formula & case & functional & remark & E$_{TS}$(covered) − E$_{TS}$(clean), both relative to the gas phase [eV] \\
\hline
the reaction Ir(Me-amd)(CO)2* → Ir(Me-amd)(CO)* + CO* on Ir(111) precovered with 7.4 Si per nm² & 1.61 nm² cell, Me-amd: N,N'-dimethylacetamidinate & rev-vdW-DF2 & this method missed its lab check on clean surfaces' barriers; the barrier may be far too high, as the path may not begin at the reactant's lowest pose; it binds differently on the clean surface & 2.11 \\
the reaction Rh(acac)(cod)* → Rh(cyclo[CCH2CH2CHCHCH2CH2CH])(acac)* + H* on Rh(211) precovered with 7.9 O per nm² & 1.78 nm² cell, acac: acetylacetonate, cod: 1,5-cyclooctadiene & rev-vdW-DF2 & this method missed its lab check on clean surfaces' barriers; the surface itself rearranges; the clean surface was searched harder than the layer; it binds differently on the clean surface & 2.62 \\